Q: What does r2SCAN+rVV10 give for BaNiAs in Pnma?
A: The mean interband ε2 from 800 to 2500 nm is 13.

Task: estimate the DFT-r2SCAN result for monoclinic IrGe₂ in C2/m, No. 12.
Answer: mean interband ε2 from 800 to 2500 nm 15

Task: estimate the r2SCAN+rVV10 result for monoclinic Y₆CTe₃Se₂ in C2/m, No. 12.
Answer: mean interband ε2 from 800 to 2500 nm 10

Q: What does DFT-r2SCAN give for LaAu2GaSi in P4/nmm?
A: The mean interband ε2 from 800 to 2500 nm is 23.

Task: estimate the DFT-r2SCAN result for tetragonal DyRu₂Ge₂ in I4/mmm, No. 139.
Answer: mean interband ε2 from 800 to 2500 nm 21

Q: What does DFT-r2SCAN give for TiZn2Si in P4/mmm?
A: The mean interband ε2 from 800 to 2500 nm is 17.

Task: estimate the DFT-r2SCAN result for trigonal Rh₂Pt in P-3m1, No. 164.
Answer: mean interband ε2 from 800 to 2500 nm 74

Q: What does DFT-r2SCAN give for tetragonal Sc₃Ga₂Ge₃ in I4cm, No. 108?
A: The mean interband ε2 from 800 to 2500 nm is 44.

Q: What does DFT-r2SCAN give for monoclinic Sr₂PtGeN in P2₁/m, No. 11?
A: The mean interband ε2 from 800 to 2500 nm is 15.

Q: What does DFT-r2SCAN give for tetragonal CaAu₁₂ in I4/mmm, No. 139?
A: The mean interband ε2 from 800 to 2500 nm is 37.

Task: estimate the DFT-r2SCAN result for YAgAu in I4mm.
Answer: mean interband ε2 from 800 to 2500 nm 11

Task: estimate the DFT-r2SCAN result for tetragonal LaZr₂Rh₂ in I4/mmm, No. 139.
Answer: mean interband ε2 from 800 to 2500 nm 29

Task: estimate the DFT-r2SCAN result for tetragonal MgZr₆In in P4/mmm, No. 123.
Answer: mean interband ε2 from 800 to 2500 nm 51

Q: What does DFT-r2SCAN give for NaCl-type TbS?
A: The mean interband ε2 from 800 to 2500 nm is 1.7.

Q: What does DFT-r2SCAN give for orthorhombic La₃Ir₄P₄ in Immm, No. 71?
A: The mean interband ε2 from 800 to 2500 nm is 19.

Q: What does DFT-r2SCAN give for La3Al2Sn4 in C2/m?
A: The mean interband ε2 from 800 to 2500 nm is 37.

Task: estimate the DFT-r2SCAN result for monoclinic ZrNb₅C₅ in C2/m, No. 12.
Answer: mean interband ε2 from 800 to 2500 nm 33

Q: What does DFT-r2SCAN give for V4CuGaC2 in P-6m2?
A: The mean interband ε2 from 800 to 2500 nm is 45.

Task: estimate the DFT-r2SCAN result for tetragonal PdAu₄Zn₃ in I4/mmm, No. 139.
Answer: mean interband ε2 from 800 to 2500 nm 34

Q: What does DFT-r2SCAN give for Hf5Sn2C3 in R-3m?
A: The mean interband ε2 from 800 to 2500 nm is 25.

Q: What does DFT-r2SCAN give for hexagonal Sc₃ZnAl₃Ge₂ in P-62m, No. 189?
A: The mean interband ε2 from 800 to 2500 nm is 27.

Task: estimate the DFT-r2SCAN result for orthorhombic Y₂ZnGa₃ in Imm2, No. 44.
Answer: mean interband ε2 from 800 to 2500 nm 20

Task: estimate the DFT-r2SCAN result for tetragonal LaOsGe₃ in I4mm, No. 107.
Answer: mean interband ε2 from 800 to 2500 nm 21

Q: What does DFT-r2SCAN give for monoclinic V₈C₂N in C2/m, No. 12?
A: The mean interband ε2 from 800 to 2500 nm is 46.

Q: What does DFT-r2SCAN give for rhombohedral ScHf₂Ru₄Al in R-3m, No. 166?
A: The mean interband ε2 from 800 to 2500 nm is 32.

Task: estimate the DFT-r2SCAN result for orthorhombic ordered Ta₀.₁₈₇₅Nb₀.₈₁₂₅ in Amm2, No. 38.
Answer: mean interband ε2 from 800 to 2500 nm 10

Q: What does DFT-r2SCAN give for hexagonal CeRu₃B₂ in P6/mmm, No. 191?
A: The mean interband ε2 from 800 to 2500 nm is 42.

Task: estimate the DFT-r2SCAN result for hexagonal YbCuBi in P6₃mc, No. 186.
Answer: mean interband ε2 from 800 to 2500 nm 16

Q: What does DFT-r2SCAN give for monoclinic HfAu₆Al in C2/m, No. 12?
A: The mean interband ε2 from 800 to 2500 nm is 46.

Q: What does DFT-r2SCAN give for hexagonal Y₂CoSi₃ in P6/mmm, No. 191?
A: The mean interband ε2 from 800 to 2500 nm is 26.

Q: What does DFT-r2SCAN give for tetragonal Sc₂ZrZnC in P4/mmm, No. 123?
A: The mean interband ε2 from 800 to 2500 nm is 18.

Q: What does DFT-r2SCAN give for tetragonal VNiRhGa in I-4m2, No. 119?
A: The mean interband ε2 from 800 to 2500 nm is 37.